Computed values

Formula & Symmetry & System & Method & Lanthanum–oxygen separation (3 closest O atoms neighbouring La or its initial position) [Å] & La–O bond-stretching force constant k (3 closest O among the neighbours of La and of its original site) [eV/Å²] & Length of the 4th to 6th shortest La···O contacts among O atoms neighboring La or its site before relaxation [Å] & La–O stretching force constant for the 4th to 6th nearest O among the neighbors of La and of its initial site [eV/Å²] \\
\hline
α-Ga2O3 & R-3c & La on Ga's site, neutral, La relaxed off the site & HSE06 & 2.18 & 11.6 & 2.52 & 2.0 \\